Calculated properties

DFT-r2SCAN run on SrAl2O4 (Fd-3m) finished: bulk modulus = 165 GPa
DFT-r2SCAN run on Zn8Ti12N9 (P-1) finished: bulk modulus = 156 GPa
DFT-r2SCAN run on CuMn14Se14At (I-4) finished: bulk modulus = 51 GPa
DFT-r2SCAN run on PbMgTeO6 (P321) finished: bulk modulus = 146 GPa
r²SCAN+rVV10 run on Sr3LaO4 (Pm-3m) finished: bulk modulus = 109 GPa
DFT-r2SCAN run on La2W2O9 (P21/c) finished: bulk modulus = 119 GPa
DFT-r2SCAN run on ReB6O12 (P-1) finished: bulk modulus = 50 GPa
DFT-r2SCAN run on La2Lu3YMoSb2 (P-6m2) finished: bulk modulus = 62 GPa
DFT-r2SCAN run on TiNi3-type ThPd3 (P63/mmc) finished: bulk modulus = 149 GPa
DFT-r2SCAN run on Si5O9Te (P21) finished: bulk modulus = 20 GPa
DFT-r2SCAN run on TiCrC2 (P21/m) finished: bulk modulus = 259 GPa
DFT-PBEsol run on CsLaIr4Ge2Si2 (P4/mmm) finished: bulk modulus = 69 GPa
DFT-r2SCAN run on Mg3Ga8As10 (P3m1) finished: bulk modulus = 65 GPa
DFT-r2SCAN run on Zr8O2N7 (R-3m) finished: bulk modulus = 161 GPa
DFT-PBEsol run on Sc2Mg2Zr2Nb4CuAl9 (R-3m) finished: bulk modulus = 115 GPa
DFT-r2SCAN run on YCu2ScS4 (Pm) finished: bulk modulus = 84 GPa